{"compound": "Te2Se", "space_group": "R3m", "system": "-2.4% biaxial strain in the (0001) plane", "method": "r2SCAN+D3(BJ)", "lattice constant a [Å]": 3.966, "lattice constant c [Å]": 19.76, "density [g/cm³]": 6.186, "mean distance to the nearest neighbour [Å]": 2.877, "shortest distance from Te to its first shell of neighbours [Å]": 2.823, "longest distance from Te to its first shell of neighbours [Å]": 2.984}
{"compound": "AsIn3P2", "space_group": "Pmm2", "method": "GFN1-xTB (tight binding)", "bulk modulus [GPa]": 62}
{"compound": "CuSn4", "space_group": "Ccce", "method": "PET-MAD-S 1.6 (machine-learned potential)", "remark": "doubtful", "shear modulus (Hill average) [GPa]": 17.96, "Young's modulus (Hill average) [GPa]": 48.81, "highest zone-centre vibration of the computed cell [cm⁻¹]": 177.8, "Poisson's ratio (Hill average)": 0.359, "longitudinal speed of sound in a polycrystal [km/s]": 3.372, "transverse speed of sound in a polycrystal [km/s]": 1.583}
{"compound": "AsGeSb3SiZn2", "space_group": "P1", "method": "r2SCAN", "calculated band gap [eV]": 0.33}